Calculated properties

Ag2TiV2Te6 (space group C2/m) was studied in r2SCAN+rVV10, where its titanium site moment equals 0.19 μB and its vanadium site moment equals 2.10 μB.
FeRh4Ge2 (space group R-3m) was studied in r2SCAN meta-GGA, where its net magnetization equals 0.62 μ_B/atom.
CrNb3(PO4)6 (space group R3) was studied in r2SCAN+U shifted to the HSE06 gap, where its ordinary-ray index of refraction at a wavelength of 589 nm equals 1.84 and its refractive index for 589 nm light polarised parallel to the c-axis equals 1.82.
Within r2SCAN meta-GGA, ZrNb2Al (space group Cmcm) is found to have a volume-normalized absorption cross section of a small nanosphere in water (400–700 nm) of 15 μm²/μm³ and a volume-normalized absorption cross section of a small nanosphere in water (700–1350 nm) of 4.5 μm²/μm³.
K₃Fe₂Cl₉ (space group P3̄m1) was studied in r2SCAN+U+rVV10, where its single-crystal elastic constant C11 equals 50.5 GPa, its single-crystal elastic constant C12 equals 18.3 GPa, its single-crystal elastic constant C13 equals 13.6 GPa, its single-crystal elastic constant C33 equals 46.7 GPa, its single-crystal elastic constant C44 equals 10.8 GPa and its single-crystal elastic constant C14 equals 3.2 GPa.
Within r2SCAN meta-GGA, CaFe₄Si₆ (space group I4̄2m) is found to have an average electron effective mass of 2.10 m_0.
Within r2SCAN meta-GGA, BaSrPt8B2 (space group P6/mmm) is found to have a L* of 79, a CIELAB a* of -1, a CIE 1976 b* coordinate of 5 and a CIELAB chroma C* of 6.
Within r2SCAN+rVV10, Hf₅Bi₄ (space group I4/m) is found to have a distance between the nearest hafnium and bismuth atoms of 2.98 angstrom and a shortest Hf–Hf distance of 3.13 angstrom.
CaBiGaO4 (space group Cmcm) was studied in r2SCAN shifted to the HSE06 gap+SOC, where its refractive index along the a axis at 589 nm equals 2.17, its refractive index at 589 nm for light polarized along b equals 2.28 and its refractive index for 589 nm light polarised parallel to the c-axis equals 2.38.
Ru₃Ir (space group P6₃/mmc) was studied in r2SCAN meta-GGA, where its reflectance at a wavelength of 450 nm equals 73 %, its reflectance at a wavelength of 550 nm equals 70 %, its reflectance at a wavelength of 633 nm equals 65 % and its reflectance at a wavelength of 650 nm equals 65 %.
Ag₃Zn₄Ga₂ (space group P3m1) was studied in r2SCAN meta-GGA, where its L* equals 91, its CIELAB a* equals 0.00, its CIE 1976 b* coordinate equals 0.00 and its CIELAB chroma C* equals 1.
Within HSE06 hybrid DFT, SrLaAgTeS2 (space group Cmcm) is found to have a computed energy band gap of 1.85 eV.